Simulation summary

| Crystal | Case | Functional | Remark | Result |
|---|---|---|---|---|
| reaction N2H4* → 2 NH2* on Ru(10-15) precovered with 1.2 chd per nm² | 1.69 nm² cell, chd: 1,3-cyclohexadiene | harmonic transition-state theory on RPBE//rev-vdW-DF2 | - | log10 of the forward rate constant in s⁻¹ at 200 °C 11.7; log10 of the forward rate constant in s⁻¹ at 300 °C 12.0; log10 of the forward rate constant in s⁻¹ at 400 °C 12.2; log10 of the reverse reaction rate per site in s⁻¹ at unit coverages and 300 °C -10.3 |
| reaction Ti(CH3)2Cp2* → Ti(CH3)2(Cp)* + (Cp)* on Si-terminated C49-TiSi2(021) (axes a < c < b) | - | harmonic transition-state theory on r2SCAN+rVV10//rev-vdW-DF2 | the same calculation in rev-vdW-DF2 missed its lab check on barriers; the path may rise further; the barrier may be far too high, as the path may not begin at the reactant's lowest pose; only an estimate, as no saddle converged | log10 of the forward rate constant in s⁻¹ at 200 °C -1.5; log10 of the forward rate constant in s⁻¹ at 300 °C 1.2; log10 of the forward rate constant in s⁻¹ at 400 °C 3.1; log10 of the reverse reaction rate per site in s⁻¹ at unit coverages and 300 °C -0.3; common logarithm of the reaction probability per molecule striking the surface from the gas at 300 °C -5.2 |
| surface reaction AlI3* → AlI2* + I* on aluminum-terminated Al3Ti(110) precovered with 8.6 CH3/nm² | supercell area of 1.4 nm² | harmonic transition-state theory on r2SCAN+rVV10//rev-vdW-DF2 | the same calculation in rev-vdW-DF2 missed its lab check on clean surfaces' barriers; the layer has a lower arrangement that the search missed; the layer is metastable; only an estimate, as no saddle converged; may be too fast, as any rise to the separated fragments isn't counted | log10 of the forward rate constant in s⁻¹ at 200 °C -19.5; log10 of the forward rate constant in s⁻¹ at 300 °C -13.9; log10 of the forward rate constant in s⁻¹ at 400 °C -10.0; log₁₀ of the reaction probability per gas-surface collision at 300 °C, without blocking by the layer -23.4 |
| Al(CH3CH(CH2)CH3)2(Cp)* → Al(CH3CH(CH2)CH3)2* + (Cp)* on the Al/Co-terminated CoAl(110) surface | - | harmonic transition-state theory on r2SCAN+rVV10//rev-vdW-DF2 | the same calculation in rev-vdW-DF2 missed its lab check on barriers; an adsorbate's ring lies on the surface, and has nearly left its metal; the energy of spin polarization is rev-vdW-DF2's; the barrier may be too low, as DFT didn't follow the whole path; the slab's lower magnetic state isn't used | log10 of the forward rate constant in s⁻¹ at 200 °C 5.3; log10 of the forward rate constant in s⁻¹ at 300 °C 6.8; log10 of the forward rate constant in s⁻¹ at 400 °C 7.9 |